Cu₃Al₂GaSe₆ in C2 / DFT-LDA / orientationally averaged effective hole mass (harmonic average) 0.324 m0
α-cristobalite silicon(IV) oxide in P4₁2₁2, +1.5% [001]/[110] shear strain / rSCAN / orientationally averaged effective hole mass (harmonic average) 1.870 m0 / E(ε) − E(0) 0.767 meV atom⁻¹ / tangential stress 1.143 GPa
stannous selenide (SnSe) in P2₁/m / vdW-DF-C09 / orientationally averaged effective hole mass (harmonic average) 0.186 m0; vs experimental value: SnSe (orthorhombic, Pnma): hole mass = 0.15 m_e (density-of-states)
Pb3Sn2CdTe6 in C2/m / r2SCAN meta-GGA (remark: doubtful: the gap is so narrow that the bands may be inverted) / orientationally averaged effective hole mass (harmonic average) 0.141 m0
KScS₂ in C2 / DFT (PBEsol) (remark: doubtful) / orientationally averaged effective hole mass (harmonic average) 2.538 m0
YBiC₃N₆ in Cm / LAK / orientationally averaged effective hole mass (harmonic average) 0.360 m0 / median ħω of optical transitions 6.103 eV
MgB4 in Pnma, +1.2% biaxial strain in the (100) plane / r2SCAN meta-GGA / orientationally averaged effective hole mass (harmonic average) 0.284 m0 / E(ε) − E(0) 2.825 meV atom⁻¹ / half-trace of the in-plane stress tensor (compression negative) 4.285 GPa
InGaSeTe in P6̄m2 / r2SCAN+D3(BJ) / orientationally averaged effective hole mass (harmonic average) 0.356 m0
HfZr₃Si₂C₆ in P3m1 / DFT (PBEsol) / orientationally averaged effective hole mass (harmonic average) 0.507 m0
dilithium oxide (Li₂O) in Pnma, (100)-plane biaxial strain: -1.5% / AM05 (remark: doubtful) / orientationally averaged effective hole mass (harmonic average) 1.488 m0
LiBaPb₃B₃N₆ in R3̄m / DFT (PBEsol) / orientationally averaged effective hole mass (harmonic average) 0.412 m0
Ca2TeCl2 in P-3m1 / HLE16 (remark: doubtful) / orientationally averaged effective hole mass (harmonic average) 0.948 m0
tetragonal dizinc titanate, (001)-plane biaxial strain: +0.75% / DFT (PBEsol) (remark: doubtful) / orientationally averaged effective hole mass (harmonic average) 1.684 m0
strontium trisulfide (SrS₃) in Aea2, (001)-plane biaxial strain: -2.4% / DFT (PBEsol) / orientationally averaged effective hole mass (harmonic average) 0.661 m0 / E(ε) − E(0) 4.937 meV atom⁻¹ / half-trace of the in-plane stress tensor (compression negative) -1.352 GPa
LiCdInSe3 in Cm, +3% biaxial strain in the (010) plane, other dimensions held / TASK (remark: doubtful) / orientationally averaged effective hole mass (harmonic average) 0.666 m0
ZnCdTe₂ in P4̄m2, -1.5% axial strain in the [110] direction / DFT-LDA / orientationally averaged effective hole mass (harmonic average) 0.140 m0